## ScSbTe [P4/nmm]
r2SCAN+rVV10 results
principal EFG component Vzz at Sb: -34.88 10²¹ V/m²
EFG asymmetry parameter η at Sb: 0.00
highest ¹²¹Sb NQR frequency: 137.4 MHz